When ZrO₂ (polar orthorhombic, No. 29) doped with Ga and Nb on 6.25% and 6.25% of the cation sites respectively (fully relaxed Zr₂₈Ga₂Nb₂O₆₄ supercell, one special quasi-random structure) is calculated with r2SCAN (remark: not checked against measurements), the Hill-averaged bulk modulus is 180 GPa and the shear modulus (Voigt–Reuss–Hill average) is 94 GPa.
We ran r²SCAN ΔSCF on r²SCAN+rVV10 geometries on a surface O atom (bonded to 2 Hf, and to B of the adsorbate; 1.8 Å below the adsorbate-free surface's top heavy atom) beside intact adsorbed BF3 on OH-terminated amorphous HfO₂ (6.7 OH nm⁻²) (areal coverage of 0.84 per square nanometer) (remark: its lab check passed, but had no case like this; one small patch, and a learned potential made the glass; a bond of the surface opens) and found that its O 1s binding energy (referenced to the vacuum level of the adsorbate-free surface, calibrated to one measured line) is 535.63 eV, its O 1s CLS relative to the substrate component is 1.28 eV, its O 1s initial-state shift vs. the substrate line is 0.35 eV and its final-state component of the O 1s CLS (referenced to the substrate line) is 0.93 eV.
When interstitial H near the interface of monoclinic HfO2(001) on amorphous SiO2 (3.2 Å into the amorphous SiO2 from interface 2, bonded to 1 O at charge +1, bonded to 1 Si at charge -1) is calculated with HSE06 (remark: one site in one model; its depth differs with its charge), the spin-only total magnetic moment of the supercell, charge state -1 is 0.00 μ_B, the nearest-neighbor distance of the H atom, to Si, charge state -1 is 1.48 Å and the q_IAO(H), charge state -1 is -0.23 e.
We ran r²SCAN+rVV10//rev-vdW-DF2 on Mo(PF₃) adsorbed on Si-terminated t-MoSi₂(112) (remark: the same calculation in rev-vdW-DF2 missed its lab check) and found that its formation energy ΔEf with respect to solid molybdenum and gaseous HF, PH₃ and H₂ is -2.64 eV.
When the bond scission of adsorbed CH₃C(C)NCHC that gives CH₂C(C)NCHC* and H* on nickel (111) is calculated with rev-vdW-DF2 (remark: not checked against measurements), the reaction energy for separately adsorbed reactants and products is 0.56 eV.
When a Ga atom (bonded to 4 O at 1.83 to 1.90 Å) (the highest in coupling of 4 such) in low-density amorphous InGaZnO₄ (5.53 g/cm³) (sample 2, generated by quenching, no defect introduced) is calculated with HSE06 on r²SCAN geometries (remark: such values missed their lab check; a learned potential made the glass), the ⁷¹Ga quadrupole coupling C_Q (eQV_zz/h) is 23.9 MHz.
We ran HSE06 on SnPd₂Li in Fm3̄m (cell and coordinates from the r²SCAN meta-GGA) (remark: the lattice has imaginary phonons at 295 K in one or more functionals) and found that its mean Fermi velocity vF is 11.4 ×10⁵ m/s.
When an isolated pair of neutral Mn and Kr atoms (lowest electronic state found, relative to the separate atoms) is calculated with scalar-relativistic CCSD(T) (remark: not checked against measurements; less sure, as one determinant describes the pair poorly), the interaction energy at a separation of 1.5 Å is 17.43 eV.
When the reaction 1/2 [RuF5]2(g) + 5/3 SiH3CH3(g) → Ru(s) + 5/3 SiF3CH3(g) + 5/2 H2(g) is calculated with ωB97M-V with measured sublimation enthalpies (remark: this method missed its lab check), the enthalpy of reaction at 298 K is -11.98 eV.
We ran ωB97M-V//ωB97X-D3(BJ) on the gas-phase abstraction Ir(MeCp)(chd) + O → Ir(cyclo[C(CH2)CHCHCHCH])(chd) + OH (chd: 1,3-cyclohexadiene) (remark: this method missed its lab check on transition metals' reaction enthalpies) and found that its enthalpy of reaction at 298 K is -40.5 kJ/mol, its reaction free energy ΔG at 100 °C and 1 bar is -49.5 kJ/mol, its reaction free energy ΔG at 200 °C and 1 bar is -52.2 kJ/mol, its reaction free energy ΔG at 300 °C and 1 bar is -55.0 kJ/mol and its reaction free energy ΔG at 400 °C and 1 bar is -57.8 kJ/mol.
When bcc Mo asymmetric Σ75 (3 4̄ 0)/(2 1̄1 10) GB, 52.2° misorientation, with interstitial C (site at rank 3 of 140 in descending stability according to a machine-learned interatomic potential, solute atoms per area 0.67 nm⁻²) is calculated with r2SCAN (remark: not checked against measurements), the segregation energy relative to the most stable bulk Mo site (negative = bound) is -2.19 eV.
When the gas-phase reaction MnCp(CO)2(OH2) → MnCp(CO)2 + H2O is calculated with PBE0-D3(BJ) (remark: this method missed its lab check; a ground state's spin is unsure), the ΔH_diss(298 K) of the bond is 42.1 kJ/mol and the ΔS(298 K, 1 bar) for the reaction is 163 J/(mol K).